Calculated properties

Si dangling bond (backed by three O) with Al in place of the Si near the interface of SiO2 on Si0.75Ge0.25(110) strained to Si, 4.3 Å into the amorphous SiO2 from interface 2 by r2SCAN meta-GGA (remark: one site in one model; not checked against measurements) → passivation reaction energy (negative if exothermic) exchanging atoms with fcc Al and Si (Fermi level at mid-gap of Si0.75Ge0.25) -1.70 eV